First-principles data

HfPtSc (Pnma)
functional: r2SCAN
⟨V_Bader⟩(Sc): 12.0 Å3
⟨V_Bader⟩(Hf): 15.6 Å3
⟨V_Bader⟩(Pt): 33.8 Å3

KPaTiO5 (C2/c)
functional: r2SCAN
⟨V_Bader⟩(K): 19.7 Å3
⟨V_Bader⟩(Pa): 15.9 Å3
⟨V_Bader⟩(Ti): 8.6 Å3
⟨V_Bader⟩(O): 18.0 Å3

Hg2CdMnO6 (P-1)
functional: r2SCAN+U
⟨V_Bader⟩(Hg): 21.6 Å3
⟨V_Bader⟩(Cd): 14.4 Å3
⟨V_Bader⟩(Mn): 7.4 Å3
⟨V_Bader⟩(O): 14.5 Å3

NbMnGe (Pnma)
functional: r2SCAN
⟨V_Bader⟩(Nb): 15.1 Å3
⟨V_Bader⟩(Mn): 12.3 Å3
⟨V_Bader⟩(Ge): 17.7 Å3

GaIn3Sn (P21/m)
functional: r2SCAN
⟨V_Bader⟩(In): 25.5 Å3
⟨V_Bader⟩(Ga): 22.1 Å3
⟨V_Bader⟩(Sn): 28.3 Å3

Nd2Zn6Ge3 (P-62m)
functional: r2SCAN
⟨V_Bader⟩(Nd): 20.6 Å3
⟨V_Bader⟩(Zn): 15.9 Å3
⟨V_Bader⟩(Ge): 22.5 Å3

Al2CuGd3Mg3 (P-62m)
functional: r2SCAN
⟨V_Bader⟩(Gd): 21.7 Å3
⟨V_Bader⟩(Mg): 9.2 Å3
⟨V_Bader⟩(Cu): 40.0 Å3
⟨V_Bader⟩(Al): 38.8 Å3

NbFe5Al4 (P4/mmm)
functional: r2SCAN
⟨V_Bader⟩(Nb): 13.8 Å3
⟨V_Bader⟩(Fe): 17.0 Å3
⟨V_Bader⟩(Al): 7.5 Å3

Br3PS2Sr6 (C2/m)
functional: r2SCAN+rVV10
⟨V_Bader⟩(Sr): 20.1 Å3
⟨V_Bader⟩(P): 40.8 Å3
⟨V_Bader⟩(S): 35.8 Å3
⟨V_Bader⟩(Br): 38.9 Å3

CaF8Li2Mo (I-4)
functional: r2SCAN+U
⟨V_Bader⟩(Li): 3.2 Å3
⟨V_Bader⟩(Ca): 10.8 Å3
⟨V_Bader⟩(Mo): 10.0 Å3
⟨V_Bader⟩(F): 13.2 Å3

CrFeNb2 (P4/mmm)
functional: r2SCAN
⟨V_Bader⟩(Nb): 15.1 Å3
⟨V_Bader⟩(Cr): 13.7 Å3
⟨V_Bader⟩(Fe): 14.7 Å3

Cl2F8Rb (C2/m)
functional: r2SCAN
⟨V_Bader⟩(Rb): 28.2 Å3
⟨V_Bader⟩(Cl): 12.5 Å3
⟨V_Bader⟩(F): 15.0 Å3

Lu3Pd5 (Cmcm)
functional: r2SCAN
⟨V_Bader⟩(Lu): 14.1 Å3
⟨V_Bader⟩(Pd): 21.2 Å3

CCaLa2 (P-3m1)
functional: r2SCAN
⟨V_Bader⟩(Ca): 39.9 Å3
⟨V_Bader⟩(La): 30.8 Å3
⟨V_Bader⟩(C): 19.6 Å3

FO4RbS (P-1)
functional: r2SCAN
⟨V_Bader⟩(Rb): 25.8 Å3
⟨V_Bader⟩(S): 3.8 Å3
⟨V_Bader⟩(O): 16.2 Å3
⟨V_Bader⟩(F): 13.7 Å3

Zr6Ir5Cu (Immm)
functional: r2SCAN
⟨V_Bader⟩(Zr): 13.0 Å3
⟨V_Bader⟩(Ir): 23.6 Å3
⟨V_Bader⟩(Cu): 16.4 Å3

I3In2Tl (P21/m)
functional: r2SCAN+rVV10
⟨V_Bader⟩(Tl): 30.2 Å3
⟨V_Bader⟩(In): 28.4 Å3
⟨V_Bader⟩(I): 44.8 Å3

SrMo2Si2C (P4/mmm)
functional: r2SCAN
⟨V_Bader⟩(Sr): 16.8 Å3
⟨V_Bader⟩(Mo): 15.5 Å3
⟨V_Bader⟩(Si): 19.9 Å3
⟨V_Bader⟩(C): 11.7 Å3

F12NiV2 (P-1)
functional: r2SCAN+U+rVV10
⟨V_Bader⟩(Ni): 8.5 Å3
⟨V_Bader⟩(V): 5.7 Å3
⟨V_Bader⟩(F): 13.1 Å3

Ba3GaSb3 (Pnma)
functional: r2SCAN+rVV10
⟨V_Bader⟩(Ba): 31.0 Å3
⟨V_Bader⟩(Ga): 18.9 Å3
⟨V_Bader⟩(Sb): 52.0 Å3

Ca2Pd4ZnSb3 (P-4m2)
functional: r2SCAN
⟨V_Bader⟩(Ca): 14.9 Å3
⟨V_Bader⟩(Pd): 22.6 Å3
⟨V_Bader⟩(Zn): 16.2 Å3
⟨V_Bader⟩(Sb): 25.9 Å3

C20H18N2O6 (P-1)
functional: r2SCAN+rVV10
⟨V_Bader⟩(C): 8.6 Å3
⟨V_Bader⟩(H): 6.2 Å3
⟨V_Bader⟩(O): 16.8 Å3
⟨V_Bader⟩(N): 10.3 Å3

GePr5Si2 (I4/mcm)
functional: r2SCAN
⟨V_Bader⟩(Pr): 25.4 Å3
⟨V_Bader⟩(Ge): 35.7 Å3
⟨V_Bader⟩(Si): 28.9 Å3

Bi2NaRb2Zn (Ibam)
functional: r2SCAN+rVV10
⟨V_Bader⟩(Rb): 33.1 Å3
⟨V_Bader⟩(Na): 10.9 Å3
⟨V_Bader⟩(Zn): 20.4 Å3
⟨V_Bader⟩(Bi): 58.4 Å3

AgGa4IrSc2 (Amm2)
functional: r2SCAN
⟨V_Bader⟩(Sc): 11.7 Å3
⟨V_Bader⟩(Ir): 24.5 Å3
⟨V_Bader⟩(Ag): 20.9 Å3
⟨V_Bader⟩(Ga): 16.9 Å3

BaZnIrO5 (C2/c)
functional: r2SCAN
⟨V_Bader⟩(Ba): 22.7 Å3
⟨V_Bader⟩(Zn): 11.1 Å3
⟨V_Bader⟩(Ir): 10.7 Å3
⟨V_Bader⟩(O): 13.4 Å3

Ba2Hg3Sn (Cm)
functional: r2SCAN
⟨V_Bader⟩(Ba): 28.8 Å3
⟨V_Bader⟩(Hg): 32.7 Å3
⟨V_Bader⟩(Sn): 35.8 Å3

CsRb2KAu4 (R-3m)
functional: r2SCAN
⟨V_Bader⟩(Cs): 34.5 Å3
⟨V_Bader⟩(Rb): 26.9 Å3
⟨V_Bader⟩(K): 21.7 Å3
⟨V_Bader⟩(Au): 41.6 Å3

CsRb3Ag2Sb2 (Pm)
functional: r2SCAN+rVV10
⟨V_Bader⟩(Cs): 40.3 Å3
⟨V_Bader⟩(Rb): 31.5 Å3
⟨V_Bader⟩(Ag): 33.8 Å3
⟨V_Bader⟩(Sb): 50.4 Å3

Bi7Sb5 (Cm)
functional: r2SCAN+rVV10
⟨V_Bader⟩(Bi): 33.0 Å3
⟨V_Bader⟩(Sb): 34.4 Å3

C12H14Cl2 (P21/c)
functional: r2SCAN+rVV10
⟨V_Bader⟩(C): 9.1 Å3
⟨V_Bader⟩(H): 6.4 Å3
⟨V_Bader⟩(Cl): 28.4 Å3

Sc3MgPd12 (P4/mmm)
functional: r2SCAN
⟨V_Bader⟩(Sc): 9.8 Å3
⟨V_Bader⟩(Mg): 5.5 Å3
⟨V_Bader⟩(Pd): 17.8 Å3